At the PBEsol ΔSCF on r2SCAN+rVV10 geometries level, a Cl atom (in BCl2; bonded to B) of reacted BCl3 (split into BCl2 (on O and Zn) and Cl (on Ga)) on bare amorphous InGaZnO4 (coverage 0.86 per nm²) (remark: not checked against measurements; one small patch, and a learned potential made the glass; other products may be lower) shows a Cl 2p3/2 core-electron binding energy shift (ΔCEBE) relative to Cl bound to B in an isolated BCl3 molecule of -1.04 eV.